DFT results

[r2SCAN+D3(BJ)] Bi₂InSbTe₆ in Cm: formation enthalpy = -0.3 eV atom⁻¹
[r2SCAN meta-GGA] V₂CGe MAX phase: atomic volume = 12 Å^3/atom
[r2SCAN meta-GGA] AgInAt4 in I-4, +1.6% biaxial strain in the (001) plane, other dimensions held: frequency of the lowest Γ-point optical mode (negative values denote imaginary frequencies) = 19.35 cm-1, average ε∞ = 4.777, polarization-averaged long-wavelength refractive index = 2.186
[GGA-PBEsol] AgCu₂Al in Ama2 (remark: without LO-TO splitting): maximum zone-center phonon frequency (no LO-TO splitting) = 292 cm-1
[GGA-PBEsol] In₂GaNAs₂ in I4̄m2 (remark: without LO-TO splitting): maximum zone-center phonon frequency (no LO-TO splitting) = 406 cm-1
[HSE06 hybrid DFT] B₂PSb in P4̄m2: computed band-gap energy = 1.2 eV
[GGA-PBEsol] LuNa₂GaS₄ in I4̄: modulus of rigidity (Hill average) = 6.82 GPa, E_VRH = 18.86 GPa, C11 = 59.77 GPa, C12 = 27.79 GPa, C13 = 29.10 GPa
[optPBE-vdW] MgLa₂SnO₆ in R3̄, [0001] axis strained by +2.4%, remaining dimensions unchanged: strain energy per atom = 4.681 meV per atom, axial stress under uniaxial loading (tensile positive) = 4.910 GPa
[GGA-PBEsol] Y₂Co₂Te in P6̄m2 (remark: without LO-TO splitting): maximum zone-center phonon frequency (no LO-TO splitting) = 235 cm-1
[PET-MAD-S 1.6 (machine-learned potential)] ZnSc₂ZrN₄ in I4̄: C44 = 71.22 GPa, Poisson's ratio (Hill) = 0.350, aggregate compressional wave velocity VP = 6.744 km s⁻¹, speed of sound (shear waves, polycrystal) = 3.243 km s⁻¹, elastic Debye temperature θD = 449.8 K
[B1WC] Ba₂LaRuO₆ in R3̄, [0001] axis strained by +2%, remaining dimensions unchanged (remark: not the ground state): computed band-gap energy = 1.9 eV
[PET-OMat-S (machine-learned potential)] CoPt₇ in Fm3̄m: atomic volume = 15 Å^3/atom
[AM05] SrFe₂O₆ in P3̄1m (remark: not the ground state): max. Γ phonon freq. (computed cell) = 663.2 cm-1, largest single-site spin moment (m_max) = 2.235 Bohr magnetons
[HSE12s] BaLaRh2Ge2 in P4mm (remark: doubtful: it relaxed to a cell whose proportions differ from the given one's by over 8%): computed band-gap energy = 0.0 eV
[SevenNet-l3i5 (machine-learned potential)] LiNaNb2S6 in Pmm2: formation enthalpy = -0.9 eV atom⁻¹
[HSE06 hybrid DFT] HfZrMoAu in F4̄3m: computed band-gap energy = 0.0 eV
[MACE-MPA-0 (machine-learned potential)] Fe₂Pd₄CuPt in Cmmm, at 8 gigapascals: frequency of the lowest Γ-point optical mode (negative values denote imaginary frequencies) = 52.05 cm-1
[HSE06 hybrid DFT] CdAg₃ in P6̄m2: computed band-gap energy = 0.0 eV
[PET-OMAD-S (machine-learned potential)] Cd₃Hg₂Se₂Te₃ in R3m: modulus of rigidity (Hill average) = 13.49 GPa, E_VRH = 36.68 GPa, C11 = 65.98 GPa, C12 = 33.78 GPa, C13 = 30.14 GPa, C33 = 70.29 GPa
[HSE06 hybrid DFT] Y4AsSbBi2 in P2/m: mean density of states in a window of roughly ±0.2 eV centred on EF = 0.090 states/eV per atom
[HSE06 hybrid DFT] La2Al2Te in R-3m: bulk modulus = 61 GPa
[HSE06 hybrid DFT] Ga₃B₄P₇ in I4̄m2, biaxially strained by -3% in the (100) plane: atomic volume = 14 Å^3/atom
[GGA-PBEsol] Mg₂Cd₃Te₅ in I4̄m2: formation enthalpy = -0.6 eV atom⁻¹
[GGA-PBEsol] Sr₂Mn₄PbGe₃ in Amm2: atomic volume = 19 Å^3/atom
[GGA-PBEsol] KAgZn₃S₃O in Cm: max. Γ phonon freq. (computed cell) = 502.8 cm-1
[PBEsol+SOC] Mn₃Co in Pmmm: mean density of states in a window of roughly ±0.2 eV centred on EF = 1.540 states/eV per atom, largest single-site spin moment (m_max) = 0.001 Bohr magnetons
[MACE-MPA-0 (machine-learned potential)] HfTiOS in P3̄m1: C44 = 94.09 GPa, Poisson's ratio (Hill) = 0.344, aggregate compressional wave velocity VP = 6.029 km s⁻¹, speed of sound (shear waves, polycrystal) = 2.939 km s⁻¹, elastic Debye temperature θD = 412.0 K
[PBE0+SOC] Ga₇Sb₅As₂ in R3m, at 1 gigapascals: computed lowest direct bandgap = 0.587 eV
[HSE06 hybrid DFT] VNbCSn in P6̄m2: computed band-gap energy = 0.0 eV
[r2SCAN+D3(BJ)] HfPt₂Te₆ in R3̄ (remark: without LO-TO splitting): maximum zone-center phonon frequency (no LO-TO splitting) = 178 cm-1
[HSE06 hybrid DFT] MgLu₂RhO₆ in R3̄ (remark: doubtful): computed band-gap energy = 1.6 eV
[r2SCAN meta-GGA] Ca₃AlO₄F in I4/mcm: effective mass of electrons = 0.49 mₑ